First-principles data

TiMoCN [R-3m, No. 166] by DFT (r2SCAN) => density of states N(E) averaged over approximately EF ± 0.2 eV 0.482 states/eV per atom
LiFeCl6 [P-1], on the lattice of LiRuCl6 by optPBE-vdW => highest spin magnetic moment among all atomic sites 2.157 μ_B
Rb2SiSe3 [P-1, No. 2] by DFT-PBEsol => low-frequency dielectric constant 8.3
CaMg2NBi [P4/mmm, No. 123] by DFT (r2SCAN) => calculated density 5.411 g/cm3, average nearest-neighbour interatomic distance 2.443 Å, average distance between Ca and its 2 nearest neighbours 2.435 Å, average distance between Mg and its 2 nearest neighbours 2.216 Å